DFT results

| compound | case | theory | remark | result |
|---|---|---|---|---|
| sphalerite-type AlN with Zn and Sn occupying 25% and 25% of the cation sublattice, respectively | cell and ions relaxed to zero stress, single Al₂₄Zn₁₂Sn₁₂N₄₈ SQS cell | r2SCAN meta-GGA | not checked against measurements | cell length a 4.565 Å |
| rutile TiO2 with 2 Al for Ti and 1 O vacancy in 8 formula units | lowest arrangement found, (101) film strained 50% of the way to the lattice of SnO2, space group P1, the ideal rutile cell's axes | DFT-LDA | not checked against measurements; the film keeps a shear from its dopants' order | a-axis length 4.589 Å; unit-cell edge length b 4.615 Å; lattice parameter c 2.909 Å |
| hexagonal wurtzite ZnO having Li on 4.17% of its cation sites and compensating vacancies on 2.08% of its O sites | cell and ions relaxed to zero stress, single Zn₄₆Li₂O₄₇ SQS cell | DFT (PBEsol) | not checked against measurements | cell length a 3.235 Å; lattice constant c 5.211 Å |
| h-BN-like GaN with 8.33% Cr substitution on the cation sublattice, layers constrained to be planar | cell and ions relaxed to zero stress, single Ga₄₄Cr₄N₄₈ SQS cell | r²SCAN+rVV10 | not checked against measurements | cell length a 3.323 Å; lattice constant c 4.622 Å |
| rock salt Zn0.67Mg0.33O with In on 4.17% of the cation sites and compensating vacancies on 2.08% of the cation sites | stress-free, one quasi-random Zn29Mg16In2O48 cell | r²SCAN+rVV10 | not checked against measurements | cell length a 4.252 Å |
| AlN:O in the held-flat layered hexagonal structure, O on 6.25% of anion sites, compensating cation vacancies on 2.08% of cation sites | clamped to the wurtzite phase's (0001) plane at -1% biaxial strain, Al47N45O3 cell | DFT-LDA | not checked against measurements | cell length a 3.058 Å; lattice constant c 4.384 Å |
| polar orthorhombic (Pca21) ZrO2 with Nd on 6.25% of the cation sites and compensating vacancies on 1.56% of the O sites | (001) film at 0% biaxial strain, one quasi-random Zr30Nd2O63 cell | DFT (PBEsol) | not checked against measurements | cell length a 5.279 Å; cell parameter b 5.073 Å; lattice constant c 5.110 Å |
| rock salt ZnO with Li on 4.17% of the cation sites and B on 4.17% of the cation sites | stress-free, one quasi-random Zn44Li2B2O48 cell | DFT-LDA | not checked against measurements | cell length a 4.211 Å |